We ran GGA-PBEsol on ZnRhH6 in R-3 and found that its D(E) averaged from about 0.2 eV below to about 0.2 eV above EF is 0.105 states/eV per atom.
When BiPTe2S4 in P1, #1 is calculated with TASK, the conduction-band effective mass is 1.01 m₀.
We ran GGA-PBEsol on RhCo2Ir2Al5 in P4/mmm, #123 and found that its bulk elastic modulus is 217 GPa.
When Nb2NiAl3 in P6_3/mmc, #194 (+2.4% biaxial (10-10) strain at constant perpendicular cell length) is calculated with MACE-MPA-0 (machine-learned potential), the total energy per atom referenced to zero strain is 18.98 meV atom⁻¹ and the average in-plane stress (σxx + σyy)/2 (tensile > 0) is 7.831 GPa.
When CoNbO3 in R-3, #148 is calculated with GGA-PBEsol (remark: not the ground state), the atomic volume is 10.6 Å3/atom.
When Sb4SSe5 in C2/m is calculated with PET-OMAD-S (machine-learned potential) (remark: without LO-TO splitting), the highest optical phonon frequency at Γ is 206 cm^-1.
We ran PET-OMat-S (machine-learned potential) on Sc4CSb2 in I4/mmm, #139 and found that its bulk elastic modulus is 78 GPa.
We ran AM05 on La4SnSe3 in I4/mmm, #139 and found that its D(E) averaged from about 0.2 eV below to about 0.2 eV above EF is 0.450 states/eV per atom.
When Ag2Ga2STe3 in P1, #1 (P1 atomic arrangement with 58% mixed pairs) is calculated with r²SCAN, the energy difference ΔE with respect to the C2 ordered configuration is 54.47 meV atom⁻¹.
We ran PET-OMat-S (machine-learned potential) on TaNi3Ge2 in P6_3/mmc, #194 and found that its lowest ω_opt(Γ) (< 0 if imaginary) is 45.07 cm^-1.
When FeB-type MnB (+1.5% (010) biaxial strain) is calculated with SCAN, the D(E) averaged from about 0.2 eV below to about 0.2 eV above EF is 0.235 states/eV per atom, the near-EF spin polarization is -29.32 % and the largest local spin magnetic moment μ_spin is 2.334 Bohr magnetons.
When TaIrNi2 in P4/mmm, #123 (lattice fixed to that of TaCoNi2) is calculated with GGA-PBEsol, the transverse elastic wave velocity in the polycrystal is 3.234 km s⁻¹ and the Debye temperature ΘD from the average sound velocity is 473.6 K.
We ran rev-vdW-DF2 on Pt4Cu2InGa in I4/mmm, #139 and found that its E_f is -0.39 eV atom⁻¹.
When WSnS2Se2 in R3m, #160 is calculated with r2SCAN+D3(BJ), the E_f is -0.37 eV atom⁻¹.
When ScB6As7 in R3, #146 is calculated with GFN1-xTB (tight binding), the lowest ω_opt(Γ) (< 0 if imaginary) is 94.85 cm^-1.
We ran AK13 on Cd5OTe4 in I-4m2, #119 (at a pressure of 1.5 GPa) and found that its calculated E_gap is 1.54 eV.
When CaPdO3 in P6_3mc, #186 is calculated with Hartree-Fock, the calculated lowest direct band-gap energy E_dir is 12.27 eV.
When BaBi2Al2O7 in R32, #155 is calculated with HSE, the calculated E_gap is 4.64 eV.
We ran rev-vdW-DF2 on GaB3N4 in Imm2, #44 (remark: doubtful) and found that its hole eff. mass (directional harmonic avg.) is 0.749 m₀.
We ran MACE-MPA-0 (machine-learned potential) on YMnRuGe2 in I-4m2 and found that its Hill-averaged shear modulus GH is 53.33 GPa, its E_Hill is 139.8 GPa, its C11 is 166.1 GPa, its C12 is 91.02 GPa, its C13 is 101.4 GPa and its C33 is 197.7 GPa.
We ran MACE-MPA-0 (machine-learned potential) on CdMg4Se3Te2 in Cm, #8 and found that its lowest ω_opt(Γ) (< 0 if imaginary) is 37.05 cm^-1.
We ran AM05 on Ru4AgPt3Al8 in I4/mmm, #139 and found that its D(E) averaged from about 0.4 eV below to about 0.4 eV above EF is 0.315 states/eV per atom.
When Ga2Al3N5 in Imm2, #44 is calculated with HSE, the maximum distance from Al to its first-shell neighbors is 1.895 Å.
When YIrAl6 in P4/mmm is calculated with vdW-DF2, the D(E) averaged from about 0.2 eV below to about 0.2 eV above EF is 0.350 states/eV per atom.